YBiO2S in P3m1 was studied in HSE06 hybrid DFT, where its ΔE_f equals -2.14 eV atom⁻¹.
Cs1 Lu1 S1 Se1 in R3m was studied in r2SCAN meta-GGA, where its electron band mass equals 0.48 m_e.
Within r2SCAN+rVV10, Pt1 S4 Se2 Sn2 in P3m1 is found to have a theoretical electronic band gap of 0.49 eV.
Within r2SCAN+D4, Cs3 F3 O3 Te1 in R3 is found to have a mean atomic volume of 21.4 Å3/atom.
Ga4 In1 P4 Sb1 in R3m was studied in DFT (PBEsol), where its Voigt–Reuss–Hill shear modulus equals 39.47 GPa, its Hill-averaged Young's modulus equals 99.84 GPa, its second-order elastic constant C11 equals 128.4 GPa, its second-order elastic constant C12 equals 44.63 GPa, its second-order elastic constant C13 equals 35.82 GPa and its second-order elastic constant C33 equals 147.7 GPa.
Within HSE06 hybrid DFT, SiSn in P63mc (+2% biaxial strain in the (0001) plane) is found to have an out-of-plane strain normal to (0001) of -0.774 %.
Al3 Au2 Zn1 in P4/mmm was studied in LDA (VWN), where its electronic DOS in a window of about ±0.2 eV centered on the Fermi energy equals 0.279 states/eV per atom.
As1 Bi2 In1 O16 Ta4 in P1 was studied in MACE-MPA-0 (machine-learned potential), where its Θ_D (elastic) equals 357.6 K.